First-principles data

## ordered Hf0.5Zr0.5O2 (Pc), Si atom occupying a Hf lattice site next to a Ta atom occupying a Hf lattice site (Si_Hf–Ta_Hf), polar orthorhombic phase, Hf and Zr in alternate (001) planes, charge -1, C1 symmetry, atom: the defect's Si, with 3 O as neighbours
RPBE at r2SCAN's lattice results
Einstein frequency along the stiffest axis (all other atoms fixed): 417 cm-1